Calculated properties

crystal; symmetry; functional; plasma frequency [eV]; rms Fermi velocity [×10⁵ m/s]; resistivity times mean free path [×10⁻¹⁶ Ω m²]; lowest plasma frequency [eV]; highest plasma frequency [eV]; resistivity times mean free path along best axis [×10⁻¹⁶ Ω m²]
Sc₁₁Ni₄Cu₉; Cmmm; r2SCAN; 3.62; 3.50; 14.2; 2.78; 4.58; 10.0